Calculated properties

When the reaction O-H* + SiH2(NEt2)2 → O-SiH2(NEt2)* + HNEt2 (SiH2(NEt2)2 = bis(diethylamino)silane) at a full inhibitor layer of (dimethylamino)trimethylsilane (bound by SiMe3(NMe2) + H* → SiC3H9* + C2H7N; 0.7 per nm²) on methylated a-SiO2 (SiOCH model) with 2.8 Si-CH3 and 1.4 OH per nm² (cell footprint 1.45 nm², gas pressure set to 10 Pa) is calculated with transition-state theory on ωB97M-V//r2SCAN+rVV10 (remark: not checked against measurements; a higher saddle may lie on the way; an unconfirmed saddle; one patch of a glass that a learned potential made; the slab may have a lower form; with estimated vibrations), the Arrhenius activation energy Ea with the adsorbed state as initial state, T = 250 °C is 1.06 eV, the log10 of the surface reaction rate constant relative to the adsorbed state, k in s⁻¹, T = 250 °C is 1.2 and the log10 γ (γ = reaction probability per collision) at 250 °C is -10.5.
When the reaction AlMe3 → C3H8Al* + H* (by C-H scission; AlMe3 = trimethylaluminium) at a full inhibitor layer of butanethiol (bound by BuSH → C4H9S* + ½ H2; 5.7 per nm²), less one molecule per cell, on bare (0001) face of ruthenium (cell footprint 1.57 nm², gas pressure set to 10 Pa) is calculated with transition-state theory on rev-vdW-DF2//r2SCAN+rVV10 (remark: not checked against measurements; from a constrained structure, not a true saddle; the top may be a constrained point on the way into the layer; with estimated vibrations), the Arrhenius activation energy Ea with the adsorbed state as initial state, T = 250 °C is 0.29 eV, the log10 of the surface reaction rate constant relative to the adsorbed state, k in s⁻¹, T = 250 °C is 7.7 and the log10 γ (γ = reaction probability per collision) at 250 °C is -5.7.